Ti incorporated on the Nb sublattice in Nb2V3Al [P63/mmc, #194] (1-in-12 replacement) was studied in r²SCAN+rVV10, where its density of electronic states g(E) within roughly 0.4 eV on either side of the Fermi level equals 1.052 states/eV per atom.
The (11-20) face of CaPtP [P-6m2, #187] (d_slab = 10.0 Å) was studied in GGA-PBEsol, where its surface energy σ equals 1.30 J/m^2.
Within r²SCAN, S incorporated on the Cl sublattice in Cs2OsO2Cl4 [I4/mmm, #139] (6.25% S-doped) is found to have a net spin magnetic moment per cell of 1 μ_B and a maximum local spin moment of 0.403 μ_B.
Within r²SCANh, a neutral O vacancy (next to 2 Ca and 4 Mg) in Ca3MgO4 [P4/mmm] (32-atom cell) is found to have a computed max. energy gap near E_F of 2.615 eV and a computed energy gap between occupied and unoccupied states of 1.694 eV.